## WGeSi (Fdd2, no. 43)
DFT-r2SCAN results
volume per atom: 14.2 Å³/atom

## KNaTe (P4/nmm, no. 129)
DFT-PBEsol results
C$_{33}$: 29.60 GPa
C$_{44}$: 9.33 GPa
polycrystalline Poisson's ratio ν (Hill average): 0.269
longitudinal sound speed in the polycrystalline material: 3.177 km/s
transverse elastic wave velocity in the polycrystal: 1.787 km/s
θ$_D$^el: 182.3 K

## In$_2$BP$_3$ (I$\bar{4}$m2, no. 119)
PBE0@PBE results
computed E$_g$ (direct): 1.788 eV

## NbZrN$_2$ (P$\bar{6}$m2, no. 187)
DFT-r2SCAN results
formation energy from the elements: -1.57 eV per atom